Calculated properties

With TASK, we obtain for a V_O–H complex near the a-Al2O3/β-Ga2O3(-201) interface (0.7 Å into the amorphous Al2O3 from interface 2) (remark: one site in one model; shallow levels aren't counted; the passivant doesn't stay bonded at the defect; its depth differs with its charge) a preferred charge state for Fermi level at VBM (β-Ga2O3) of 3 e and a stable charge state q for E_F at conduction-band minimum of β-Ga2O3 of 1 e.

With HISS, we obtain for an O vacancy near the interface of amorphous SiO2 on β-Ga2O3(010) (0.8 Å into the β-Ga2O3 from interface 1, at a site bonded to 2 Ga + 1 Si) (remark: one site in one model; shallow levels aren't counted; includes a wider rearrangement of the stack) a preferred charge state for Fermi level at VBM (β-Ga2O3) of 2 e and a stable charge state q for E_F at conduction-band minimum of β-Ga2O3 of 0.00 e.